## hydroxylated β-Ga$_2$O$_3$(010) (5.8 terminal OH/nm², 5.8 bridging OH/nm²), S atom (in SH; bonded to H, and to Ga of the surface; accepting an H bond from O) of the adsorbed product of the step OH* + H2S → SH* + H2O, surface coverage 0.73 nm⁻²
r²SCAN+rVV10 results
remark: the product may have lower forms
length of the S–H bond: 1.35 angstrom
d(S–Ga_surf): 2.28 angstrom
H-bond distance as acceptor, measured to the H on the donor O: 2.33 angstrom
vertical offset Δz from the highest non-H atom of the pre-adsorption surface: 0.2 angstrom